Computed values

Compound & Space group & System & Method & Remark & Result \\
\hline
ScPtLi2 & P4/mmm & at 10 GPa & PET-OMat-S (machine-learned potential) & without LO-TO splitting & highest phonon wavenumber at q = 0 (without LO–TO splitting) 463 cm⁻¹ \\
Mg2STe & R3m & - & r²SCAN & - & lowest zone-centre optic mode frequency (negative when imaginary) 64.74 cm⁻¹; lattice thermal conductivity (κxx + κyy + κzz)/3 at room temperature 11.85 W m-1 K-1; lattice thermal conductivity perpendicular to the c axis at room temperature 13.26 W m-1 K-1; κL along the c axis at room temperature 9.032 W m-1 K-1; orientation-averaged phonon thermal conductivity at room temperature for isotopically pure material 12.54 W m-1 K-1 \\
V5Sn & Cmmm & - & GGA-PBEsol & - & bulk resistivity at room temperature 67.1 μΩ cm \\
Sr2LaAgF8 & I4/mmm & - & PET-MAD-S 1.6+D3(BJ) (machine-learned potential) & - & E_form -3.84 eV atom⁻¹ \\
Cs2MoCl5 & P4/mmm & - & vdW-DF2 & not the ground state & volume per atom 35.9 Å³ per atom \\
ScAgGa & Imm2 & - & GGA-PBEsol & - & electron-phonon coupling strength λ 0.281; electron mean free path (EMFP) at room temperature 7.421 nm \\
RaGa2Br6 & R3 & - & PET-MAD-S 1.6+D3(BJ) (machine-learned potential) & - & volume per atom 35.4 Å³ per atom \\
Ta3NbNi2 & Amm2 & - & HSE & - & E_form -0.06 eV atom⁻¹ \\
Mg3CdSTe3 & R3m & in the unit cell of Mg3ZnSTe3 & r²SCAN & - & total (electronic + ionic) dielectric constant 7.6 \\
Ta4Si3Ge & C2/m & - & r²SCAN & - & average DOS within approximately ±0.2 eV of the Fermi level 0.350 states/eV per atom \\
InGaB2N4 & Amm2 & +1.2% uniaxial strain along [010] & r²SCAN & - & strain energy 1.282 meV/atom; σ (uniaxial, tension positive) 3.611 GPa \\
SnGeSeTe & P21/m & +2% uniaxial strain along [010], other dimensions held & DFT-LDA & - & lowest zone-centre optic mode frequency (negative when imaginary) 30.84 cm⁻¹ \\
sodium hexafluorohafnate & P-31m & - & PET-MAD-S 1.6 (machine-learned potential) & - & C44 40.95 GPa; Poisson's ratio νH in the Hill approximation 0.280; polycrystalline P-wave velocity 4.243 km/s; transverse elastic wave velocity in the polycrystal 2.344 km/s; elastic-constant Debye temperature TD 325.4 K \\
Li2MgI4 & Cmmm & - & r2SCAN+D3(BJ) & - & me* 0.44 m₀ \\
Ba10CaLa & I4/mmm & +2% biaxial (100) strain at constant perpendicular cell length & r²SCAN & - & lowest zone-centre optic mode frequency (negative when imaginary) 26.25 cm⁻¹ \\
MgCd3S3Se & P3m1 & P = 1 GPa & r²SCAN & - & lowest zone-centre optic mode frequency (negative when imaginary) 31.42 cm⁻¹ \\
Rb2Sb2STeSe2 & P1 & - & PET-OMAD-S (machine-learned potential) & - & E_form -0.62 eV atom⁻¹ \\
Hf2RhCu3 & P4mm & at 8 GPa & PET-OMat-S (machine-learned potential) & - & lowest zone-centre optic mode frequency (negative when imaginary) 79.94 cm⁻¹ \\
ZrPdGe & P-62m & - & r²SCAN & - & E_form -0.92 eV atom⁻¹ \\
AgTlS & Pnma & - & HSE & - & calculated E_gap 1.09 eV \\
CsLaS2 & R-3m & on the lattice of CsErS2 & SevenNet-0+D3(BJ) (machine-learned potential) & without LO-TO splitting & highest phonon wavenumber at q = 0 (without LO–TO splitting) 284 cm⁻¹ \\
YCuS2 & P2/m & - & r2SCAN+D3(BJ) & - & me* 0.44 m₀ \\
NbVMoO8 & Cm & - & r²SCAN & doubtful: two programs disagree under PBEsol & c-axis lattice parameter 4.041 Å \\
In3Ga3As2Sb4 & P3m1 & - & GGA-PBEsol & - & E_form -0.10 eV atom⁻¹ \\